Calculated properties

α-AgO3V | r2SCAN+rVV10 | density: 5.06 g/cm³ | energy above competing phases: 24 meV/atom | cohesive energy: 5.19 eV/atom; vs measured: AgO3V (orthorhombic): density 5200 kg/m³
iridium tin germanide (Ir2Sn3Ge) in #166 | r2SCAN | density: 11.00 g/cm³ | energy above competing phases: 38 meV/atom | cohesive energy: 4.90 eV/atom | states at Fermi level: 0.46 per eV per atom